DFT results

[DFT-LDA] chalcopyrite-type ZnGeP2, +1% biaxial strain in the (110) plane: energy relative to the unstrained cell = 2.299 meV/atom, mean in-plane stress, positive in tension = 1.889 GPa
[r²SCAN+rVV10] GeSb2S4 (space group R-3m, no. 166), -2% biaxial strain in the (0001) plane: energy relative to the unstrained cell = 7.128 meV/atom, mean in-plane stress, positive in tension = -2.537 GPa
[Stillinger-Weber (force field)] HgZn2Te3 (space group P3m1, no. 156), +3.6% shear strain between [1-100] and [11-20]: energy relative to the unstrained cell = 2.476 meV/atom, shear stress = 0.727 GPa
[DFT (PBEsol)] Ba2LaBiO6 (space group C2/m, no. 12), -4.5% uniaxial strain along [010]: energy relative to the unstrained cell = 14.33 meV/atom, uniaxial stress, positive in tension = -6.134 GPa
[r2SCAN meta-GGA] beta-Al2TiO5 (space group Cmcm, no. 63), -1% uniaxial strain along [001]: energy relative to the unstrained cell = 0.785 meV/atom, uniaxial stress, positive in tension = -2.512 GPa
[r²SCAN+rVV10+SOC] BaSi6N8O (space group Imm2, no. 44), -1.2% biaxial strain in the (001) plane: energy relative to the unstrained cell = 4.862 meV/atom, mean in-plane stress, positive in tension = -5.541 GPa
[r²SCAN+rVV10+SOC] Cd3ZnTe4 (space group Amm2, no. 38), -3% uniaxial strain along [100]: energy relative to the unstrained cell = 4.201 meV/atom, uniaxial stress, positive in tension = -1.374 GPa
[MACE-MPA-0 (machine-learned potential)] BaIrPdO6 (space group P312), -2.4% biaxial strain in the (0001) plane: energy relative to the unstrained cell = 9.487 meV/atom, mean in-plane stress, positive in tension = -3.994 GPa